Simulation summary

Crystal, Space group, Functional, Color coordinate L*, "CIELAB a* (+ red, − green)", CIELAB b*, C* value in CIELAB color space
PtAg6Au5, C2/m, r²SCAN, 84, 1, 12, 12
Zr4IrAu, P4/mmm, r²SCAN, 81, -1, 1, 1
Ti5VCo4, P4/mmm, r²SCAN, 76, 1, -3, 4
SnTaTe2, P63/mmc, r2SCAN+rVV10, 70, 4, 1, 4